Simulation summary

a single Cr adatom at a B step (with a triangular microfacet) of Hf(0001) | DFT-PBEsol (remark: the same calculation in r2SCAN+rVV10 missed its lab check on barriers) | hopping barrier on the upper terrace 0.053 eV | hopping barrier along the step's foot 0.126 eV | barrier for descending the step by a hop, from its upper edge 1.077 eV | Ehrlich-Schwoebel barrier by a hop (descent saddle less terrace saddle) 1.089 eV | barrier for descending the step by exchange, from its upper edge 0.470 eV | Ehrlich-Schwoebel barrier by exchange (descent saddle less terrace saddle) 0.482 eV
a single Sn adatom at an A step (with a square microfacet) of Ru(0001) | RPBE (remark: the same calculation in r2SCAN+rVV10 missed its lab check on barriers) | hopping barrier on the upper terrace 0.118 eV | hopping barrier along the step's foot 0.443 eV | barrier for descending the step by a hop, from its upper edge 0.250 eV | Ehrlich-Schwoebel barrier by a hop (descent saddle less terrace saddle) 0.332 eV | barrier for descending the step by exchange, from its upper edge 0.757 eV | Ehrlich-Schwoebel barrier by exchange (descent saddle less terrace saddle) 0.838 eV
a single Zr adatom at a close-packed step of Ir(100) | r2SCAN+rVV10 (remark: this method missed its lab check on barriers) | hopping barrier on the upper terrace 1.010 eV | hopping barrier along the step's foot 0.676 eV | barrier for descending the step by a hop, from its upper edge 1.789 eV | Ehrlich-Schwoebel barrier by a hop (descent saddle less terrace saddle) 0.988 eV | barrier for descending the step by exchange, from its upper edge 1.514 eV | Ehrlich-Schwoebel barrier by exchange (descent saddle less terrace saddle) 0.714 eV
single Ta adatom at a close-packed step of Rh(100) | RPBE (remark: the same calculation in r2SCAN+rVV10 missed its lab check on barriers) | hopping barrier on the upper terrace 1.320 eV | hopping barrier along the step's foot 0.832 eV | barrier for descending the step by a hop, from its upper edge 1.887 eV | Ehrlich-Schwoebel barrier by a hop (descent saddle less terrace saddle) 0.857 eV | barrier for descending the step by exchange, from its upper edge 0.617 eV | Ehrlich-Schwoebel barrier by exchange (descent saddle less terrace saddle) -0.413 eV
single Fe adatom at a close-packed step of Au(100) | r2SCAN+rVV10 (remark: this method missed its lab check on barriers) | hopping barrier on the upper terrace 0.923 eV | hopping barrier along the step's foot 0.536 eV | barrier for descending the step by a hop, from its upper edge 1.135 eV | Ehrlich-Schwoebel barrier by a hop (descent saddle less terrace saddle) 0.243 eV | barrier for descending the step by exchange, from its upper edge 0.267 eV | Ehrlich-Schwoebel barrier by exchange (descent saddle less terrace saddle) -0.625 eV
one Pd adatom at the triangular-microfaceted B step of the Zn(0001) surface | r2SCAN+rVV10 (remark: this method missed its lab check on barriers; the adatom is metastable, as it's lower once it enters or rearranges the surface) | hopping barrier on the upper terrace 0.265 eV | hopping barrier along the step's foot 0.140 eV | barrier for descending the step by a hop, from its upper edge 0.419 eV | Ehrlich-Schwoebel barrier by a hop (descent saddle less terrace saddle) 0.486 eV | barrier for descending the step by exchange, from its upper edge 0.006 eV | Ehrlich-Schwoebel barrier by exchange (descent saddle less terrace saddle) 0.074 eV
a single Zn adatom at a B step (with a triangular microfacet) of Ag(111) | r2SCAN+rVV10 (remark: this method missed its lab check on barriers) | hopping barrier on the upper terrace 0.068 eV | hopping barrier along the step's foot 0.246 eV | Ehrlich-Schwoebel barrier by a hop (descent saddle less terrace saddle) 0.139 eV | barrier for descending the step by exchange, from its upper edge 0.095 eV | Ehrlich-Schwoebel barrier by exchange (descent saddle less terrace saddle) 0.043 eV
single Pt adatom at a close-packed step of Ni(100) | r2SCAN+rVV10 (remark: this method missed its lab check on barriers) | hopping barrier on the upper terrace 1.042 eV | hopping barrier along the step's foot 0.523 eV | barrier for descending the step by a hop, from its upper edge 1.602 eV | Ehrlich-Schwoebel barrier by a hop (descent saddle less terrace saddle) 0.563 eV | barrier for descending the step by exchange, from its upper edge 0.882 eV | Ehrlich-Schwoebel barrier by exchange (descent saddle less terrace saddle) -0.157 eV
Bi monomer at an A step (square microfacet) on Cu(111) | DFT-PBEsol (remark: the same calculation in r2SCAN+rVV10 missed its lab check on barriers) | hopping barrier on the upper terrace 0.043 eV | hopping barrier along the step's foot 0.257 eV | barrier for descending the step by a hop, from its upper edge 0.627 eV | Ehrlich-Schwoebel barrier by a hop (descent saddle less terrace saddle) 0.505 eV | barrier for descending the step by exchange, from its upper edge 0.237 eV | Ehrlich-Schwoebel barrier by exchange (descent saddle less terrace saddle) 0.115 eV
Pd monomer at an A step (square microfacet) on Pt(111) | DFT-PBEsol (remark: the same calculation in r2SCAN+rVV10 missed its lab check on barriers) | hopping barrier on the upper terrace 0.222 eV | hopping barrier along the step's foot 0.696 eV | barrier for descending the step by a hop, from its upper edge 0.517 eV | Ehrlich-Schwoebel barrier by a hop (descent saddle less terrace saddle) 0.141 eV | barrier for descending the step by exchange, from its upper edge 0.621 eV | Ehrlich-Schwoebel barrier by exchange (descent saddle less terrace saddle) 0.245 eV
single Sn adatom at a close-packed step of fcc Co(100) | RPBE (remark: the same calculation in r2SCAN+rVV10 missed its lab check on barriers) | hopping barrier on the upper terrace 0.362 eV | hopping barrier along the step's foot 0.206 eV | barrier for descending the step by a hop, from its upper edge 0.621 eV | Ehrlich-Schwoebel barrier by a hop (descent saddle less terrace saddle) 0.309 eV | barrier for descending the step by exchange, from its upper edge 0.850 eV | Ehrlich-Schwoebel barrier by exchange (descent saddle less terrace saddle) 0.538 eV
a single Bi adatom at a close-packed step of Ta(110) | RPBE (remark: the same calculation in r2SCAN+rVV10 missed its lab check on barriers) | hopping barrier on the upper terrace 0.284 eV | hopping barrier along the step's foot 0.458 eV | barrier for descending the step by a hop, from its upper edge 0.748 eV | Ehrlich-Schwoebel barrier by a hop (descent saddle less terrace saddle) 0.516 eV | barrier for descending the step by exchange, from its upper edge 0.924 eV | Ehrlich-Schwoebel barrier by exchange (descent saddle less terrace saddle) 0.692 eV
a single Co adatom at an A step (with a square microfacet) of Os(0001) | DFT-PBEsol (remark: the same calculation in r2SCAN+rVV10 missed its lab check on barriers) | hopping barrier on the upper terrace 0.449 eV | hopping barrier along the step's foot 1.156 eV | barrier for descending the step by a hop, from its upper edge 0.697 eV | Ehrlich-Schwoebel barrier by a hop (descent saddle less terrace saddle) 0.192 eV
Rh monomer at an A step (square microfacet) on Re(0001) | RPBE (remark: the same calculation in r2SCAN+rVV10 missed its lab check on barriers) | hopping barrier on the upper terrace 0.509 eV | hopping barrier along the step's foot 1.063 eV | barrier for descending the step by a hop, from its upper edge 0.761 eV | Ehrlich-Schwoebel barrier by a hop (descent saddle less terrace saddle) 0.076 eV | barrier for descending the step by exchange, from its upper edge 0.866 eV | Ehrlich-Schwoebel barrier by exchange (descent saddle less terrace saddle) 0.180 eV